{"formula": "TiNbMo2", "sg": "Fm-3m", "xc": "GGA-PBEsol", "crystal density [g/cm³]": 8.747, "mean nearest-neighbour distance [Å]": 2.737, "a-axis length [Å]": 6.322, "average of the 8 shortest interatomic distances from the Ti site [Å]": 2.737}
{"formula": "HfNb2C", "sg": "P63/mmc", "xc": "GGA-PBEsol", "crystal density [g/cm³]": 9.910, "mean nearest-neighbour distance [Å]": 2.410, "a-axis length [Å]": 3.107, "c-axis lattice parameter [Å]": 15.09, "average of the 12 shortest interatomic distances from the Hf site [Å]": 3.106}